reaction AlH(CH3)2* → AlH(CH3)* + CH3* on Al/Ni-terminated NiAl(110) precovered with 8.5 CO per nm², A = 0.94 nm²; optB88-vdW//rev-vdW-DF2 (remark: the same calculation in rev-vdW-DF2 missed its lab check on clean surfaces' barriers); activation barrier from the adsorbed reactant: 0.57 eV
cyclo[CH2CH2CH2CHCHCH]* → chd* + H* on Mo(321), chd: 1,3-cyclohexadiene; RPBE//rev-vdW-DF2; activation barrier from the adsorbed reactant: 0.46 eV
decomposition of surface-bound NHN to surface-bound NH and nitrogen adatom on Rh(111); r2SCAN+rVV10//rev-vdW-DF2 (remark: the same calculation in rev-vdW-DF2 missed its lab check; the slab's lower magnetic state isn't used); activation barrier from the adsorbed reactant: 1.00 eV
I atom transfer from adsorbed AlHI2 to the Al-terminated Al3Ta(110) surface, leaving AlHI*; optB88-vdW//rev-vdW-DF2 (remark: the same calculation in rev-vdW-DF2 missed its lab check); activation barrier from the adsorbed reactant: 0.52 eV; energy of the transition state relative to the gas-phase reactant: -1.96 eV
reaction CH2CC(a) → CHCC(a) + H(a) on δ-Ni2Si(100), Ni termination, b < a < c axis convention; r2SCAN+rVV10//rev-vdW-DF2 (remark: the same calculation in rev-vdW-DF2 missed its lab check); activation barrier from the adsorbed reactant: 0.99 eV
decomposition of surface-bound Ru(CH2CHCHCH2) to surface-bound Ru(CH2CHCCH2) and hydrogen adatom on Ru(10-15); rev-vdW-DF2 (remark: this method missed its lab check); activation barrier from the adsorbed reactant: 0.95 eV
CHCHCHC_ads → CHCHC_ads + CH_ads step on the Ru/Si-terminated surface of CsCl-type RuSi(110); optB88-vdW//rev-vdW-DF2 (remark: the same calculation in rev-vdW-DF2 missed its lab check); activation barrier from the adsorbed reactant: 1.63 eV
the reaction CC(O)CC(CF2)O* → CCCC(CF2)O* + O* on Al-terminated θ-CuAl2(001); RPBE//rev-vdW-DF2 (remark: the surface itself rearranges; only an estimate, as no saddle converged); activation barrier from the adsorbed reactant: 0.57 eV
surface reaction BH2N(C(CH3)(NCH(CH3)2))(CH(CH3)2)(ads) → BHN(C(CH3)(NCH(CH3)2))(CH(CH3)2)(ads) + H(ads) on Co(0001); r2SCAN+rVV10//rev-vdW-DF2 (remark: the same calculation in rev-vdW-DF2 missed its lab check; its magnetic state may differ from rev-vdW-DF2's); activation barrier from the adsorbed reactant: 0.53 eV; energy of the transition state relative to the gas-phase reactant: -2.13 eV
reaction cyclo[CH2CH2CHCHCH]* → CpH* + H* on Si-terminated tetragonal MoSi2(112); optB88-vdW//rev-vdW-DF2 (remark: the same calculation in rev-vdW-DF2 missed its lab check; the surface itself rearranges); activation barrier from the adsorbed reactant: 0.99 eV
the reaction Ti(CH3)Cl2* → TiCl2* + CH3* on Si-terminated C49-TiSi2(021) (axes a < c < b); r2SCAN+rVV10//rev-vdW-DF2 (remark: the same calculation in rev-vdW-DF2 missed its lab check; the surface itself rearranges); activation barrier from the adsorbed reactant: 0.27 eV
reaction Co(CH3C(O)CHC(CH2)O)(acac)2* → Co(acac)2* + CH3C(O)CHC(CH2)O* on Co/Si-terminated CoSi(100), acac: acetylacetonate; r2SCAN+rVV10//rev-vdW-DF2 (remark: the same calculation in rev-vdW-DF2 missed its lab check; the energy of spin polarization is rev-vdW-DF2's; may be too high, as its change with spin is borrowed; the barrier may be too low, as DFT didn't follow the whole path; the barrier may be far too high, as the path may not begin at the reactant's lowest pose; the slab's lower magnetic state isn't used); activation barrier from the adsorbed reactant: 1.07 eV
dissociation of adsorbed CH2OH into adsorbed CHOH and H on the Al/Ir-terminated IrAl(110) surface; r2SCAN+rVV10//rev-vdW-DF2 (remark: the same calculation in rev-vdW-DF2 missed its lab check); activation barrier from the adsorbed reactant: 0.54 eV
reaction Ni(EtCp)2* → Ni(cyclo[C(CHCH3)CHCHCHCH])(EtCp)* + H* on Ni/Si-terminated NiSi(111); RPBE//rev-vdW-DF2; activation barrier from the adsorbed reactant: 0.81 eV; energy of the transition state relative to the gas-phase reactant: 0.22 eV
detachment of the C(CHCH3)CHCHCHCH ring from Ir(cyclo[C(CHCH3)CHCHCHCH])* on Ir(111), with both the ring and Ir remaining adsorbed; r2SCAN+rVV10//rev-vdW-DF2 (remark: the same calculation in rev-vdW-DF2 missed its lab check); activation barrier from the adsorbed reactant: 1.29 eV
Ti(C6H6)* → Ti* + C6H6* step on aluminum-terminated Al3Ti(110); optB88-vdW//rev-vdW-DF2 (remark: the same calculation in rev-vdW-DF2 missed its lab check; the saddle has no imaginary mode on a rigid slab); activation barrier from the adsorbed reactant: 2.16 eV
dissociation of adsorbed Ta(NH3)F3 to adsorbed TaF3 and NH3 on N-terminated ε-TaN(10-11); RPBE//rev-vdW-DF2; activation barrier from the adsorbed reactant: 0.39 eV
the reaction Co(CH3CH(CH2)NC(CH3)NCH(CH3)CH3)* → Co* + CH3CH(CH2)NC(CH3)NCH(CH3)CH3* on Al/Co-terminated CoAl(110); rev-vdW-DF2 (remark: this method missed its lab check; the program warned about an electronic state; the barrier may be far too high, as the path may not begin at the reactant's lowest pose; DFT didn't follow the whole path); activation barrier from the adsorbed reactant: 0.86 eV
decomposition of surface-bound CH3NCH2O to surface-bound CH3NCHO and hydrogen adatom on Cu(111); r2SCAN+rVV10//rev-vdW-DF2 (remark: the same calculation in rev-vdW-DF2 missed its lab check); activation barrier from the adsorbed reactant: 0.72 eV
Al3Sc(111), Al/Sc-terminated: SiC* → C* + Si*; r2SCAN+rVV10//rev-vdW-DF2 (remark: the same calculation in rev-vdW-DF2 missed its lab check); activation barrier from the adsorbed reactant: 0.47 eV
reaction SiC* → C* + Si* on Si-terminated Mo3Si(110); rev-vdW-DF2 (remark: this method missed its lab check); activation barrier from the adsorbed reactant: 0.87 eV
H atom transfer from adsorbed SiH2Cl to the Si-terminated NiSi2(111) surface, leaving SiHCl*; optB88-vdW//rev-vdW-DF2 (remark: the same calculation in rev-vdW-DF2 missed its lab check); activation barrier from the adsorbed reactant: 0.80 eV
bond scission in C2H5* yielding CH3CH* + H* on Si-terminated TiSi(210) (axes chosen so that b < c < a); r2SCAN+rVV10//rev-vdW-DF2 (remark: the same calculation in rev-vdW-DF2 missed its lab check; the barrier may be too low, as DFT didn't follow the whole path); activation barrier from the adsorbed reactant: 0.68 eV